A Nb-on-In substitution in Bi2Te3-type In2Te3 (1 in 14) was studied in MACE-MPA-0 (machine-learned potential) (remark: doubtful: it includes the strain energy of another functional's geometry), where its substitutional energy equals -0.27 eV. Ti2PdN in R-3m was studied in MACE-MPA-0 (machine-learned potential), where its B_0 equals 152 GPa. Within rMS-RPBEl, the (100) surface of ZnCd2SeTe2 in Cmc2_1 (19.8 Å film) (remark: doubtful: it includes the strain energy of another functional's geometry) is found to have a surface energy σ of 0.13 J/m². Rb3LuSc2Po6 in C2/m was studied in DFT-PBEsol (remark: doubtful: it relaxed to a cell whose proportions differ from the given one's by over 8%), where its m_e* equals 0.55 m₀. Within DFT-HSE06, a neutral Cs interstitial in Cs2SrPb2Se4 in C2/m (27-atom cell, from the pure elements) (remark: doubtful: it includes the strain energy of another functional's geometry) is found to have an E_f of 0.79 eV. WCaF6 in Fm-3m was studied in DFT-r2SCAN, where its a equals 8.436 Å, its ρ equals 3.738 g cm⁻³, its ⟨d_NN⟩ equals 2.005 Å and its closest atom–atom distance equals 1.971 Å. A neutral Zn-site vacancy in Zn2V3N in P4_132 (24-atom cell, from the pure elements) was studied in BEEF-vdW, where its E_f equals 1.84 eV. The (100) surface of W3MoC4 in Imm2 (5.8 Å film) was studied in r2SCAN+SOC, where its density of states within about 0.2 eV of the Fermi energy equals 0.519 states/eV per atom. Within TM, the (001) surface of ZrTl2Br6 in C2/m (12.2 Å film) is found to have an ionization potential of 6.63 eV. Within r2SCAN+SOC, the (101) surface of Pd4RhSc5 in P4/mmm (12.8 Å film) (remark: doubtful: it includes the strain energy of another functional's geometry) is found to have a surface energy σ of 1.74 J/m². Within WC, Al3PdIrNiZr3 in P-6 (remark: doubtful: it includes the strain energy of another functional's geometry) is found to have a ΔE_mix vs. P-62m Zr3Ir2PdAl3 and P-62m Zr3Ni2PdAl3 of -5.101 meV atom⁻¹. The (100) surface of Al3PtTi2 in Cmmm (9.5 Å film) was studied in DFT-PBEsol, where its density of states within about 0.2 eV of the Fermi energy equals 0.726 states/eV per atom. Within DFT-PBEsol, the (110) surface of ZnZr4Hf in P4/mmm (8.9 Å film) is found to have a work function of 4.02 eV. Neutral Te on the S site (site 2 of 2) in Mo3S3SeTe2 in Cm (36-atom cell, from the pure elements) was studied in DFT (LDA) (remark: doubtful: it includes the strain energy of another functional's geometry), where its E_f equals 1.64 eV. A neutral O vacancy (site 5 of 8) in Cd4Sn5GeO16 in P-1 (26-atom cell, from the pure elements) was studied in DFT-r2SCAN, where its E_f equals 3.08 eV. AuPtTi in P4/nmm was studied in TM (remark: doubtful: it includes the strain energy of another functional's geometry), where its enthalpy of formation equals -0.69 eV per atom. The (110) surface of Cu2CoSc3 in P4/mmm (8.9 Å film) was studied in DFT-PBEsol, where its total magnetic moment per atom equals 0.00 μB/atom. Neutral W on the vanadium site in W5V4 in I4/mmm (27-atom cell, W-rich) was studied in DFT-PBEsol, where its E_f equals -0.27 eV. Within DFT-r2SCAN, a Br-on-S substitution (site 2 of 2) in GdPS in Pnma (1 in 16) (remark: doubtful) is found to have a M_tot per cell of 112.1 μ_B and a highest spin magnetic moment among all atomic sites of 7.029 μ_B. A Bi-on-Te substitution (site 3 of 3) in Mo2W2S5Te3 in P3m1 (1 in 9) was studied in DFT (LDA) (remark: doubtful: it includes the strain energy of another functional's geometry), where its substitutional energy equals 1.20 eV. The (110) surface of Co5Rh4 in I4/mmm (10.8 Å film) was studied in DFT-PBEsol, where its total magnetic moment per atom equals 1.22 μB/atom. Within DFT-r2SCAN, the (100) surface of Mg4Rh3Cu in I4/mmm (4.4 Å film) is found to have a work function of 3.85 eV. AuSnAs in P3m1 was studied in SevenNet-0 (machine-learned potential) (remark: without LO-TO splitting), where its highest-frequency Γ mode without LO–TO splitting equals 107 cm-1. The (100) surface of Ni2La3Ge2 in Immm (8.5 Å film) was studied in PET-OMat-S (machine-learned potential), where its surface energy σ equals 0.96 J/m². Within DFT (LDA), ullmannite-type IrSbSe in P2_13 (remark: doubtful: it includes the strain energy of another functional's geometry) is found to have an enthalpy of formation of -0.49 eV per atom. Within DFT-r2SCAN, the (11-20) surface of WMnBaO6 in P312 (10.2 Å film) is found to have a highest spin magnetic moment among all atomic sites of 2.630 μ_B. Within DFT-PBEsol, ordered NbW0.2Mo0.8 in P4/mmm (remark: doubtful) is found to have a density of states within about 0.2 eV of the Fermi energy of 0.640 states/eV per atom. A La-on-Sr substitution (15-fold site) in Ga4Ir2Sr3 in C2/m (1 in 12) was studied in DFT-HSE06, where its density of states within about 0.4 eV of the Fermi energy equals 0.482 states/eV per atom. Within DFT-r2SCAN, a neutral Ni-site vacancy in TaNiSr2O6 in I4/m (40-atom cell, from the pure elements) is found to have an E_f of 6.06 eV. Within DFT-HSE06, Al3Ga3PAs5 in R3 is found to have a ρ of 4.292 g cm⁻³, a ⟨d_NN⟩ of 2.420 Å, an a of 6.889 Å, a lattice constant c of 19.64 Å and an average distance from Al to its 4 nearest neighbors of 2.442 Å. Within DFT-HSE06, ordered GeTe0.5Se0.5 in P4/mmm is found to have a calculated E_gap of 0.22 eV. Within PET-MAD-S 1.6 (machine-learned potential), PbAgTeF in P4/nmm is found to have an average volume per atom of 22.8 Å³/atom.